First-principles data

Task: estimate the PET-OMAD-S+D3(BJ) (machine-learned potential) result for LiCaZrAu intermetallic [F$\bar{4}$3m, No. 216] (remark: without LO-TO splitting).
Answer: top zone-centre optical mode 343 cm-1

Q: What does BEEF-vdW give for Ba2SeSI2 [C2]?
A: The calculated electronic band gap is 1.17 eV.

Q: What does DFT (PBEsol) give for O3 Si1 Zn1 [Amm2, No. 38]?
A: The θ$_D$ from elastic constants is 494.1 K.

Q: What does DFT (PBEsol) give for Ca3 Cd2 Se4 Te1 [Cm, No. 8]?
A: The average electron effective mass is 0.49 m0.